When Ag₂Cu₂TeO₆ (C2/m, #12) is calculated with r2SCAN, the elastic stiffness constant C44 is 6.4 GPa, the elastic stiffness constant C55 is 13.6 GPa, the elastic stiffness constant C66 is 42.9 GPa, the elastic stiffness constant C15 is -3.0 GPa, the elastic stiffness constant C25 is 5.6 GPa and the elastic stiffness constant C35 is 39.3 GPa.

We ran r2SCAN on Ir5In6 (Immm) and found that its unscreened Drude plasma frequency ħω_p is 4.12 eV, its minimum unscreened ħω_p over polarizations is 3.06 eV, its first (lowest) plasmon energy is 13.07 eV, its quasi-static Q_LSPR (−ε1/ε2) at 633 nm is 0.29, its solar absorptance of an opaque sample is 44 % and its visible transmittance T_vis at a film thickness of 10 nm is 32 %.

We ran r2SCAN+rVV10 on La₆As₃Te₂Se (C2/m, #12) and found that its average Bader charge of La is 1.59 e, its average Bader charge of As is -1.80 e, its average Bader charge of Te is -1.36 e and its average Bader charge of Se is -1.44 e.

We ran r2SCAN+rVV10 on CdGaSbS (R3m, #160) and found that its G is 25.9 GPa, its elastic modulus (E) is 67.6 GPa, its negative ratio of transverse to axial strain is 0.31, its ρ is 5.21 g/cm^3, its bulk modulus under hydrostatic loading is 57.9 GPa and its universal anisotropic index is 0.86.